TeSe₂, Po_Te in a sheet, 1/12 substitution | WC (remark: doubtful: the cells may differ in a second way, such as a distortion that only some of them made, so their differences needn't come from the stated change) | ionization potential 5.47 eV